DFT results

| formula | space group | case | functional | result |
|---|---|---|---|---|
| Cr$_{3}$TeSe$_{2}$ | P6$_{3}$/mmc | - | PBEsol+DMFT at 600 K with a fixed double counting | magnetic-ion share of the DMFT DOS at the gap edge where that share is smaller (0 if gapless or if a wide band sets the gap) 0.00 %; average long-lived magnetic moment of the Cr atoms from DMFT 4.06 μ_B |
| hexagonal Cr$_{5}$Si$_{3}$ | - | double counting: fixed, bands: pbesol, kelvin: 600 | PBEsol+DMFT at 600 K with a fixed double counting | magnetic-ion share of the DMFT DOS at the gap edge where that share is smaller (0 if gapless or if a wide band sets the gap) 0.00 % |
| MoFeSi | Cmcm | double counting: fixed, bands: r2scan, kelvin: 600 | r2SCAN+DMFT at 600 K with a fixed double counting | magnetic-ion share of the DMFT DOS at the gap edge where that share is smaller (0 if gapless or if a wide band sets the gap) 0.00 % |
| La$_{2}$RuN$_{3}$ | Immm | double counting: fixed, bands: r2scan, kelvin: 600 | r2SCAN+DMFT at 600 K with a fixed double counting | magnetic-ion share of the DMFT DOS at the gap edge where that share is smaller (0 if gapless or if a wide band sets the gap) 0.00 % |